Simulation summary

Compound, Case, Theory, Remark, "Energy of the transition state less that on the clean surface, both relative to the gas [eV]"
Co(CH2CHCH2)(CO)3* → Co(CH2CHCH2)(CO)2* + CO* on CH2CHCH2-precovered (2.6 nm⁻²) Co/Si-terminated CoSi(100), slab area 1.56 × 10⁻¹⁴ cm² per cell, RPBE//rev-vdW-DF2, "the barrier may be too high, as the path starts above the reactants' lowest state; the clean surface's value is doubtful", 2.00
reaction Ni(acac)2* → Ni(CH3C(O)CC(CH3)O)(acac)* + H* on Al/Ni-terminated NiAl(110) precovered with 3.0 C2H5 per nm², "1.64 nm² cell, acac: acetylacetonate", RPBE//rev-vdW-DF2, -, 0.47
RhCl(PF3)2* dissociation to Rh(PF3)2* + Cl* on Al/Rh(111) with 11.4 Al atoms/nm², slab area 1.57 × 10⁻¹⁴ cm² per cell, rev-vdW-DF2, "this method missed its lab check on clean surfaces' barriers; the surface itself rearranges; counts from the reactant's rearranged layer; the top may be too high, as its layer is in a higher form than the reactant's; the search may have missed a lower arrangement of the layer; the clean surface's value is doubtful", -1.18
reaction N2H4* → 2 NH2* on Ru(0001) precovered with 1.3 cod per nm², "1.59 nm² cell, cod: 1,5-cyclooctadiene", rev-vdW-DF2, this method missed its lab check on clean surfaces' barriers; the clean surface's cell may differ in width, 0.36
dissociation of adsorbed CH3OH into adsorbed CH2OH and H on C6H6-precovered Mo(321) (1.2 C6H6 per nm²), slab area 1.67 × 10⁻¹⁴ cm² per cell, RPBE//rev-vdW-DF2, the clean surface's cell may differ in width, 0.08
reaction MoH2Cp2* → MoHCp2* + H* on Si-terminated tetragonal MoSi2(112) precovered with 7.3 H per nm², slab area 1.65 × 10⁻¹⁴ cm² per cell, optB88-vdW//rev-vdW-DF2, the same calculation in rev-vdW-DF2 missed its lab check on clean surfaces' barriers; the surface itself rearranges; the clean surface was searched harder than the layer; the clean surface's value is doubtful, 0.19
Si2H6* dissociation to 2 SiH3* on Mo3Si(110) (Si-terminated) with a preadsorbed N(CH3)2 coverage of 3.7 nm⁻², slab area 1.35 × 10⁻¹⁴ cm² per cell, rev-vdW-DF2, "this method missed its lab check on clean surfaces' barriers; the layer rearranges into a higher form than its reference, and a lower one may exist; the search may have missed a lower arrangement of the layer; the clean surface's value is doubtful", 0.43
O2* → 2 O* on hfac-precovered Ir(111) (1.9 hfac nm⁻²), "1.61 nm² cell, hfac: hexafluoroacetylacetonate", RPBE//rev-vdW-DF2, the clean surface's cell may differ in width, 0.33
reaction Al(C2H5)3* → Al(C2H5)2* + C2H5* on Al-terminated γ-TiAl(110) precovered with 6.6 I per nm², slab area 1.37 × 10⁻¹⁴ cm² per cell, rev-vdW-DF2, "this method missed its lab check on clean surfaces' barriers; the surface itself rearranges; may include a further rebuilding of the surface; only an estimate, as no saddle converged; it binds differently on the clean surface", 1.78
surface reaction SiH3CH3(a) → CH3(a) + SiH3(a) on Si-terminated NiSi2(111) with Ni preadsorbed at 15.6 atoms nm⁻², slab area 1.15 × 10⁻¹⁴ cm² per cell, optB88-vdW//rev-vdW-DF2, the same calculation in rev-vdW-DF2 missed its lab check on clean surfaces' barriers; it binds differently on the clean surface, -1.87
dissociation of adsorbed AlH(CH3)2 into adsorbed AlH(CH3) and CH3 on the Al/Sc-terminated Al3Sc(111) surface already bearing 8.6 CH3 per nm², slab area 1.16 × 10⁻¹⁴ cm² per cell, RPBE//rev-vdW-DF2, it binds differently on the clean surface, 2.85
I transfer to the surface (SiH2I2* → SiH2I* + I*) on the Si-terminated TaSi2(10-12) slab with a preadsorbed Br layer of 7.9 atoms nm⁻², slab area 1.53 × 10⁻¹⁴ cm² per cell, optB88-vdW//rev-vdW-DF2, "the same calculation in rev-vdW-DF2 missed its lab check on clean surfaces' barriers; the layer has a lower arrangement that the search missed; the surface itself rearranges; the layer rearranges into a higher form than its reference, and a lower one may exist; may include a further rebuilding of the surface; only an estimate, as no saddle converged; it binds differently on the clean surface", 2.90
Si2Cl6* dissociation to 2 SiCl3* on CoSi2(111) (Si-terminated) with a preadsorbed PF3 coverage of 1.8 nm⁻², slab area 1.12 × 10⁻¹⁴ cm² per cell, optB88-vdW//rev-vdW-DF2, "the same calculation in rev-vdW-DF2 missed its lab check on clean surfaces' barriers; a lower path, on which other bonds change too, may exist; only an estimate, as no saddle converged; the clean surface's value is doubtful", 0.29
"surface reaction Si2Cl6* → SiCl2SiCl3* + Cl* over IrSi(011), Si-terminated, axes b < a < c, with a preadsorbed Ir density of 19.1 per nm²", slab area 1.57 × 10⁻¹⁴ cm² per cell, RPBE//rev-vdW-DF2, the surface itself rearranges; the saddle is mainly another motion than the bond's breaking; it binds differently on the clean surface, -0.53
reaction Ti(CH3)2Cp2* → Ti(CH2)(CH3)Cp2* + H* on Si-terminated C54-TiSi2(111) precovered with 17.6 Ti per nm², slab area 1.82 × 10⁻¹⁴ cm² per cell, r2SCAN+rVV10//rev-vdW-DF2, the same calculation in rev-vdW-DF2 missed its lab check on clean surfaces' barriers; the program warned about an electronic state; it binds differently on the clean surface, -2.54
the reaction AlH(CH3)2* → Al(CH3)2* + H* on Al-terminated θ-CuAl2(001) precovered with 2.2 hfac per nm², "1.83 nm² cell, hfac: hexafluoroacetylacetonate", r2SCAN+rVV10//rev-vdW-DF2, the same calculation in rev-vdW-DF2 missed its lab check on clean surfaces' barriers; the layer has a lower arrangement that the search missed; counts from the reactant's rearranged layer; the search may have missed a lower arrangement of the layer; the clean surface's cell may differ in width, -0.07
surface reaction AlH(CH3)2(a) → AlH(CH3)(a) + CH3(a) on Al-terminated Al3Ta(110) with I preadsorbed at 5.7 atoms nm⁻², slab area 1.4 × 10⁻¹⁴ cm² per cell, rev-vdW-DF2, "this method missed its lab check on clean surfaces' barriers; the layer rearranges into a higher form than its reference, and a lower one may exist; only an estimate, as no saddle converged; it binds differently on the clean surface; further bonds break past the saddle", 0.03
the reaction SiCl4* → SiCl3* + Cl* on Si-terminated NbSi2(10-12) precovered with 13.7 Si per nm², 1.53 nm² cell, rev-vdW-DF2, this method missed its lab check on clean surfaces' barriers; the layer has a lower arrangement that the search missed; it binds differently on the clean surface, -0.14